Relaxed structures from a DFT study of Sc on Ga's site next to a vacancy of N in GaN (P63mc)

They can include metastable forms, forms that only their symmetry keeps from distorting, and reference structures, such as a clean host or a free molecule. Many lattices were held, and may come from another functional. Learned potentials proposed many of the starting structures, and made any amorphous part.

A supercell with the defect (77 Ga, 77 N and 1 Sc atoms, charge -1), relaxed in HSE06:
155
Lattice="11.1438 -2.7574 5.1846 -1.592 -8.2721 10.3692 6.3679 -5.5148 -10.3692" pbc="T T T"
N 7.954 -6.429 -8.427
Ga 6.37 -7.339 -7.766
N 9.566 -7.35 -5.861
N 12.712 -7.347 -5.855
N 6.389 -7.342 -5.808
N 4.775 -4.597 -5.818
Ga 6.379 -9.186 -5.185
Ga 9.564 -9.163 -5.192
Ga 4.791 -6.435 -5.178
Ga 8.016 -6.436 -5.171
Ga 11.135 -6.328 -5.101
N 6.38 -9.188 -3.23
N 9.567 -9.201 -3.234
N 12.723 -9.201 -3.227
N 15.91 -9.185 -3.221
N 8.083 -6.452 -3.205
N 4.816 -6.441 -3.221
N 14.202 -6.45 -3.202
N 3.193 -3.678 -3.21
N 6.367 -3.689 -3.233
Ga 4.786 -10.109 -2.593
Ga 7.973 -10.103 -2.598
Ga 11.144 -10.129 -2.593
Ga 14.319 -10.101 -2.586
Ga 6.436 -7.35 -2.588
Ga 15.852 -7.348 -2.586
Ga 4.783 -4.601 -2.586
Ga 7.969 -4.599 -2.596
Ga 9.759 -7.389 -2.52
Ga 12.532 -7.388 -2.508
N 6.349 -12.867 -0.648
N 4.778 -10.109 -0.638
N 7.96 -10.112 -0.645
N 11.15 -10.115 -0.635
N 14.341 -10.118 -0.629
N 3.191 -7.354 -0.629
N 6.373 -7.351 -0.635
N 4.779 -4.597 -0.635
N 7.961 -4.599 -0.637
N 11.144 -4.635 -0.602
N 3.18 -1.833 -0.642
N 9.532 -7.381 -0.549
N 12.762 -7.384 -0.541
Ga 11.152 -11.953 -0.017
Ga 14.337 -11.956 0
Ga 4.755 -11.947 0.001
Ga 7.943 -11.949 -0.022
Ga 6.371 -9.191 -0.002
Ga 9.551 -9.212 0.025
Ga 12.749 -9.214 0.033
Ga 11.146 -6.455 0.032
Ga 4.782 -6.435 0.002
Ga 7.96 -6.436 0.018
Ga 14.334 -6.439 0.019
Ga 3.188 -3.671 -0.002
Ga 6.374 -3.678 -0.002
Ga 9.57 -3.693 -0.004
Ga 1.584 -0.917 -0.006
N 9.55 -14.691 1.922
N 7.924 -11.939 1.92
N 11.163 -11.941 1.923
N 3.189 -3.669 1.946
N 6.364 -3.673 1.947
N 4.731 -11.951 1.956
N 14.339 -11.951 1.954
N 3.186 -9.199 1.956
N 6.364 -9.188 1.953
N 9.555 -9.205 1.975
N 12.755 -9.205 1.982
N 1.598 -6.417 1.96
N 4.774 -6.434 1.957
N 7.953 -6.427 1.976
N 11.144 -6.444 1.995
N 9.546 -3.672 1.961
Ga 9.544 -12.839 2.533
Ga 6.344 -12.868 2.581
Ga 12.738 -12.872 2.584
Ga 4.774 -10.113 2.593
Ga 7.954 -10.113 2.591
Ga 11.153 -10.117 2.601
Ga 14.354 -10.117 2.603
Ga 3.179 -7.354 2.59
Ga 6.364 -7.35 2.599
Ga 9.547 -7.356 2.601
Ga 12.741 -7.358 2.601
Ga 1.599 -4.58 2.595
Ga 4.775 -4.59 2.591
Ga 7.953 -4.585 2.602
Ga 11.138 -4.597 2.592
Ga 3.192 -1.824 2.583
Ga 6.353 -1.827 2.586
N 9.551 -12.754 4.43
N 6.362 -12.87 4.532
N 12.74 -12.87 4.536
N 1.593 -10.116 4.55
N 4.775 -10.111 4.548
N 7.948 -10.083 4.538
N 11.156 -10.082 4.547
N 3.182 -7.355 4.545
N 1.6 -4.592 4.549
N 4.775 -4.595 4.543
N 14.301 -15.613 4.56
N 6.362 -7.346 4.551
N 9.546 -7.344 4.557
N 12.74 -7.344 4.557
N 7.95 -4.585 4.557
N 11.133 -4.587 4.551
Ga 7.953 -11.933 5.146
Ga 11.147 -11.932 5.149
Ga 12.674 -14.708 5.2
Ga 4.779 -11.955 5.179
Ga 14.324 -11.954 5.185
Ga 3.179 -9.194 5.182
Ga 6.363 -9.184 5.186
Ga 9.55 -9.187 5.181
Ga 12.743 -9.182 5.191
Ga 1.59 -6.433 5.179
Ga 4.771 -6.427 5.182
Ga 7.954 -6.424 5.187
Ga 11.142 -6.426 5.186
Ga 9.541 -3.668 5.191
Ga 6.353 -3.647 5.184
N 7.91 -11.913 7.096
N 11.195 -11.91 7.1
N 3.184 -9.198 7.136
N 6.364 -9.184 7.138
N 9.552 -9.183 7.137
N 1.589 -6.434 7.136
N 4.773 -6.446 7.136
N 7.959 -6.428 7.143
N 11.145 -6.421 7.145
Sc 9.554 -13.072 7.6
Ga 12.729 -12.87 7.775
Ga 1.589 -10.111 7.776
Ga 4.781 -10.118 7.767
Ga 7.96 -10.112 7.767
Ga 11.147 -10.107 7.77
Ga -0.007 -7.356 7.768
Ga 3.18 -7.358 7.768
Ga 6.37 -7.353 7.772
Ga 9.554 -7.347 7.775
N 4.778 -10.113 9.72
N 7.964 -10.118 9.725
N 11.145 -10.116 9.729
N 6.378 -7.359 9.723
N 9.562 -7.355 9.732
N 3.18 -7.35 9.72
Ga 11.126 -11.967 10.36
Ga 3.184 -9.191 10.352
Ga 6.372 -9.199 10.361
Ga 9.552 -9.197 10.365
N 11.143 -11.951 12.324
N 6.365 -9.19 12.31
N 9.545 -9.191 12.322
Ga 7.946 -10.107 12.969
